First-principles data

formula, space group, case, method, result
cubic perovskite yttrium orthoaluminate, -, pressurized to 5 GPa, GW (G₀W₀@PBE), theoretical band gap 4.68 eV
cobalt dioxide (CoO2), -, "2D form, uniaxial strain of +0.8% in the sheet plane, transverse to the shortest primitive vector", GGA-PBEsol, mean distance to the nearest neighbour 1.861 Å; height between the outermost atoms 1.860 Å; shortest distance from O to its first shell of neighbours 1.861 Å; longest distance from O to its first shell of neighbours 1.867 Å; transverse strain in the plane -0.269 %
rhombohedral ordered GeZr0.5Ti0.5O3, R3m, uniaxial strain ∥ [0001]: -1.2%, SevenNet-0 (machine-learned potential), "energy relative to the unstrained cell 0.579 meV/atom; uniaxial stress, positive in tension -1.131 GPa"
FeNi2, Fmmm, -, DFT-LDA, density of states within about 0.4 eV of the Fermi level 0.994 states/eV per atom; spin polarisation near the Fermi level -58.39 %; largest spin moment on one atom 2.784 μB